Simulation summary

formula; symmetry; case; method; remark; result
Fr2KYI6; Fm-3m; on the lattice of Fr2KYBr6; r²SCAN; -; "avg. NN distance rNN 3.157 Å; average nearest-neighbor distance at the 2-coordinate I site 2.951 Å"
Ge2 S8 Si1 Sn1; P-4, no. 81; on the lattice of SnGe2SiSe8; PBEsol; -; "avg. NN distance rNN 2.222 Å; average nearest-neighbor distance at the 2-coordinate S site 2.276 Å"
Ag3 In1; P-6m2, no. 187; on the lattice of Ag3Al; r²SCAN; -; "avg. NN distance rNN 2.807 Å; average nearest-neighbor distance at the 12-coordinate In site 2.894 Å"
B2 Fe2 In1; Cmmm, no. 65; on the lattice of Fe2AlB2; r²SCAN; -; "avg. NN distance rNN 1.960 Å; average nearest-neighbor distance at the 2-coordinate In site 2.298 Å"
Cd1 Mg1 Se3 Te1 Zn2; Cm, no. 8; +2.25% shear strain between [010] and [001]; r²SCAN; -; "avg. NN distance rNN 2.529 Å; smallest first-neighbour distance of zinc 2.461 Å; d_max from Zn to its first coordination shell 2.642 Å"
Ca1 H6 Mg2; P4/mmm, no. 123; on the lattice of SrMg2H6; HSE06; -; "avg. NN distance rNN 2.005 Å; average nearest-neighbor distance at the 12-coordinate Ca site 2.547 Å"
Cd2 Mg1 Se2 Te1; Cmc21, no. 36; on the lattice of MgZn2Se2Te; r²SCAN; doubtful: two programs disagree under PBEsol; "avg. NN distance rNN 2.524 Å; average nearest-neighbor distance at the 4-coordinate Cd site 2.622 Å"
Bi2 Na1 O6 Ta1; R3, no. 146; +3% biaxial strain in the (10-10) plane, other dimensions held; r²SCAN; -; "avg. NN distance rNN 2.090 Å; smallest first-neighbour distance of oxygen 1.910 Å; d_max from O to its first coordination shell 2.455 Å"